Calculated properties

Measurements on In (I4/mmm) find a mean surface energy of 0.63 J/m² (generally measured just below the melting point). DFT-LDA gives the indium metal(001) surface [I-43d] (7.3 Å thick film) (remark: doubtful: it includes the strain energy of another functional's geometry) an E_surf of 0.59 J/m2. DFT-LDA predicts that the cadmium monoantimonide(100) surface [Pbca] (12.8 Å thick film) has an E_surf of 0.48 J/m2. DFT (PBE) predicts that the B1 lead monosulfide(110) surface (12.5 Å thick film) (remark: doubtful: it includes the strain energy of another functional's geometry) has an E_surf of 0.38 J/m2. PET-MAD-S 1.6 (machine-learned potential) predicts that the Ba2HF3(11-20) surface [R3m] (8.7 Å thick film) has an E_surf of 0.49 J/m2. WC gives the Al2CTe(11-20) surface [R3m] (5.4 Å thick film) (remark: doubtful: it includes the strain energy of another functional's geometry) an E_surf of 0.85 J/m2. r2SCAN meta-GGA predicts that the Zn2CaSb2(10-11) surface [P-3m1] (13.8 Å thick film) (remark: doubtful: it includes the strain energy of another functional's geometry) has an E_surf of 0.35 J/m2. r2SCAN meta-GGA predicts that the (001) surface of RhCo [C2/m] (15.8 Å film) (remark: doubtful: it includes the strain energy of another functional's geometry) has an E_surf of 2.32 J/m2. PBEsol+D3(BJ) predicts that the aluminium nitride(10-10) surface (8.1 Å thick film) (remark: doubtful: it includes the strain energy of another functional's geometry) has an E_surf of 2.71 J/m2. When W (Im-3m) is measured, the mean surface energy is 2.8 J/m² (solid-vapor surface). SCAN gives the (110) surface of W [Im-3m] (11.2 Å film) (remark: doubtful: it includes the strain energy of another functional's geometry) an E_surf of 3.60 J/m2. PET-MAD-S 1.6 (machine-learned potential) gives the (100) surface of SnSi2CGe2 [Imm2] (5.8 Å film) an E_surf of 1.22 J/m2. PET-OMAD-S (machine-learned potential) gives the Nb3N5(001) surface [Cmcm] (10.3 Å thick film) an E_surf of 1.61 J/m2. PET-OMAD-S (machine-learned potential) gives the (010) surface of BaNCSCl [P21/m] (4.6 Å film) an E_surf of 0.19 J/m2. DFT (PBE) gives the (311) surface of Rh [Fm-3m] (3.4 Å film) (remark: doubtful: it includes the strain energy of another functional's geometry) an E_surf of 2.52 J/m2. DFT (PBEsol) predicts that the CrTi2Si6(001) surface [C222] (6.4 Å thick film) (remark: doubtful: it includes the strain energy of another functional's geometry) has an E_surf of 2.17 J/m2. Experiment gives Bi (phase not stated) a mean surface energy of 0.521 J/m² (512 K, in vacuum or argon). DFT-LDA gives the (11-20) surface of rhombohedral Bi [R-3m] (11.5 Å film) (remark: doubtful: it includes the strain energy of another functional's geometry) an E_surf of 0.49 J/m2. DFT (PBEsol) predicts that the molybdenum mononitride(10-10) surface [P63/mmc] (12.4 Å thick film) (remark: doubtful: it includes the strain energy of another functional's geometry) has an E_surf of 2.46 J/m2.